Simulation summary

At the LAK on r²SCAN geometries level, an H atom (of a hydroxyl; nearest O at 0.975 and 1.91 Å; its O has Ga at 1.83 Å (which has 4 O), Zn at 2.01 Å (4 O)) at interstitial H (charge -1; as a hydroxyl; nearest metals Ga at 2.3 Å, Zn at 2.4 Å, In at 2.6 Å, Zn at 2.9 Å and In at 3.0 Å) in a-InGaZnO4 (low density, 4.75 g/cc) (remark: such values missed their lab check, which had only other elements; a learned potential made the glass; metals trap two of the electrons, and in HSE06 such forms are almost never as stable as charge +1) shows a NQCC C_Q for ²H of 0.265 MHz and a quadrupolar asymmetry of 0.05.
According to harmonic transition-state theory on r²SCAN+rVV10//rev-vdW-DF2, the reaction cyclo[C(CH(CH3)2)CH2CH2C(CH3)CHCH]* → cyclo[C(CH(CH3)2)CHCH2C(CH3)CHCH]* + H* on Ru(0001) (remark: the same calculation in rev-vdW-DF2 missed its lab check on barriers) has a lg(k_fwd/s⁻¹) at 200 °C of 10.1, a lg(k_fwd/s⁻¹) at 300 °C of 10.7, a lg(k_fwd/s⁻¹) at 400 °C of 11.1, a base-10 logarithm of the per-site reverse rate constant in s⁻¹ at 300 °C and unit coverages of 1.8 and a log10 of the reaction probability per incident gas molecule at 300 °C of 0.0.
According to RPBE + transition-state theory with a kT/h prefactor, regular Hf–O bond near the interface between amorphous InGaZn4O7 and amorphous HfO2 on top of it (0.9 Å into the amorphous HfO2 from interface 1, total charge 0, reaction: Hf-O + H2 → Hf-H + H-O) (remark: one path at one site in one model; not checked against measurements) has a log10 of the backward rate constant in s⁻¹, including ZPE correction, at 125 °C of 4.0 and a log10 of the backward rate constant in s⁻¹, including ZPE correction, at 400 °C of 7.9.
According to r²SCAN+rVV10, the reaction MoCl5 → MoCl5* (between the inhibitors) at a full inhibitor layer of acetic acid (bound by AcOH → C2H3O2* + ½ H2; 6.8 per nm²), less one molecule per cell, on clean Co(0001) surface (1.47 nm² supercell) (remark: not checked against measurements; other bonds change too; the inhibitors move aside, over an unknown barrier) has a ΔE, separated reactants → adsorbed products of -2.98 eV.